compound  symmetry  theory  remark  result  experiment
hexagonal ZrMnGe  P6̄2m  r2SCAN meta-GGA  -  largest atomic moment 3.50 μB; magnetisation 0.65 T; size of the spin polarisation at Fermi level 1 %; lead of parallel spins over the best other order 96 meV per magnetic atom  -
tetragonal Sr₄Fe₃O₁₀  I4/mmm  r2SCAN meta-GGA  the magnetic order is undecided  largest atomic moment 3.28 μB; magnetisation 0.67 T; size of the spin polarisation at Fermi level 41 %; lead of parallel spins over the best other order 1 meV per magnetic atom  -
tetragonal HfNbO₄  I4₁md  r2SCAN meta-GGA  -  largest atomic moment 0.46 μB; magnetisation 0.00 T  -
Gd3Hg5  Cmcm  r2SCAN meta-GGA  the magnetic order is undecided  largest atomic moment 7.24 μB; magnetisation 0.00 T; size of the spin polarisation at Fermi level 0.00 %; lead of parallel spins over the best other order -28 meV per magnetic atom  -
triclinic Cu₁₆FeMo₇O₃₂  P1  r2SCAN meta-GGA  -  largest atomic moment 3.12 μB; magnetisation 0.03 T; lead of parallel spins over the best other order 2 meV per magnetic atom  -
triclinic In₁₇TcSe₂₇  P1  r2SCAN+rVV10  the magnetic order is undecided  largest atomic moment 1.57 μB; magnetisation 0.00 T; lead of parallel spins over the best other order -1 meV per magnetic atom  -
tetragonal La₈InBi₅  I4̄  r2SCAN meta-GGA  -  largest atomic moment 0.23 μB; magnetisation 0.09 T; size of the spin polarisation at Fermi level 63 %; lead of parallel spins over the best other order 8 meV per magnetic atom  -
monoclinic GeMoO₄  C2/m  r2SCAN+U  -  largest atomic moment 1.03 μB; magnetisation 0.00 T; lead of parallel spins over the best other order -131 meV per magnetic atom  -
rhombohedral Ba₃Cr₂S₆  R3̄c  r2SCAN meta-GGA  -  largest atomic moment 2.78 μB; magnetisation 0.00 T; lead of parallel spins over the best other order -23 meV per magnetic atom  -
Lu2MnS4  Fd-3m  r2SCAN meta-GGA  -  largest atomic moment 4.28 μB; magnetisation 0.00 T; lead of parallel spins over the best other order -6 meV per magnetic atom  -
triclinic Mn₂Fe₃Al₄  P1  r2SCAN meta-GGA  -  largest atomic moment 3.53 μB; magnetisation 0.00 T; size of the spin polarisation at Fermi level 0.00 %; lead of parallel spins over the best other order -19 meV per magnetic atom  -
tetragonal Na₂Ti₂Sb₂O  I4/mmm  r2SCAN meta-GGA  -  largest atomic moment 0.53 μB; magnetisation 0.00 T; size of the spin polarisation at Fermi level 0.00 %; lead of parallel spins over the best other order -24 meV per magnetic atom  -
zinc-blende cupric oxide  -  r2SCAN meta-GGA  -  largest atomic moment 0.59 μB; magnetisation 0.48 T; size of the spin polarisation at Fermi level 61 %; lead of parallel spins over the best other order 28.8 meV per magnetic atom  CuO (C2/c): ordered moment 0.65 μB (for Cu)
monoclinic Lu₁₂Ta₃ReO₂₈  C2  r2SCAN meta-GGA  the magnetic order is undecided  largest atomic moment 0.84 μB; magnetisation 0.04 T; lead of parallel spins over the best other order -1 meV per magnetic atom  -
monoclinic Co₃Sn₄  C2/m  r2SCAN meta-GGA  -  largest atomic moment 1.56 μB; magnetisation 0.00 T; size of the spin polarisation at Fermi level 0.00 %; lead of parallel spins over the best other order -16 meV per magnetic atom  -
monoclinic SrFeTeO₆  C2  r2SCAN+rVV10  -  largest atomic moment 3.11 μB; magnetisation 0.00 T; lead of parallel spins over the best other order -5 meV per magnetic atom  -
hexagonal Gd₂Re₃Os  P6₃/mmc  r2SCAN meta-GGA  -  largest atomic moment 7.10 μB; magnetisation 1.42 T; size of the spin polarisation at Fermi level 9 %; lead of parallel spins over the best other order 20 meV per magnetic atom  -
triclinic ordered W₀.₁₂₅Mo₀.₈₇₅P₂O₇  P1̄  r2SCAN+U  the magnetic order is undecided  largest atomic moment 1.15 μB; magnetisation 0.09 T; lead of parallel spins over the best other order -2 meV per magnetic atom  -
cubic Ni₇Si  Fm3̄m  r2SCAN meta-GGA  -  largest atomic moment 0.87 μB; magnetisation 0.51 T; size of the spin polarisation at Fermi level 64 %; lead of parallel spins over the best other order 32 meV per magnetic atom  -
Gd5Te7  C2/m  r2SCAN meta-GGA  the magnetic order is undecided  largest atomic moment 7.09 μB; magnetisation 0.00 T; size of the spin polarisation at Fermi level 0.00 %; lead of parallel spins over the best other order -3 meV per magnetic atom  -
hexagonal Mn₂Al₅  P6₃/mmc  r2SCAN meta-GGA  -  largest atomic moment 2.51 μB; magnetisation 0.00 T; size of the spin polarisation at Fermi level 0.00 %; lead of parallel spins over the best other order -34 meV per magnetic atom  -
orthorhombic UTaO₅  P222₁  r2SCAN meta-GGA  -  largest atomic moment 0.86 μB; magnetisation 0.00 T; lead of parallel spins over the best other order -10 meV per magnetic atom  -
tetragonal LuCu₂O₄  I4₁/a  r2SCAN meta-GGA  -  largest atomic moment 0.57 μB; magnetisation 0.00 T  -
orthorhombic Ba₂CeMnO₅  Cmc2₁  r2SCAN+U  -  largest atomic moment 3.96 μB; magnetisation 0.00 T; lead of parallel spins over the best other order -27 meV per magnetic atom  -